Calculated properties

At the DFT (PBEsol) level, the (101̄0) surface plane of trigonal Mn₂Fe₃Al₄ intermetallic (space group P3̄m1) (10.6 Å thick film) shows a net magnetization of 0.95 μ_B/atom.